{"formula": "orthorhombic V₂SnMgO₈", "sg": "Amm2, #38", "xc": "GGA-PBE", "ΔEf [eV atom⁻¹]": -2.0}